r2SCAN ΔSCF on r2SCAN+rVV10 geometries run on pristine Co(0001), surface Co atom (bonded to 9 Co, and to B and Cl of the adsorbate; 0.1 Å above the adsorbate-free surface's top heavy atom; one of 3 alike) beside intact adsorbed BCl3, adsorbate coverage of 1.19 per nm² (remark: its lab check passed, but had no case like this; its calibration, in a metal, may not carry over; at best metastable, as a reacted form is lower; about the mean of a spin-split line) finished: binding energy of the Co 2p3/2 photoemission line (zero at the Fermi level, calibrated using one measured line) = 778.31 eV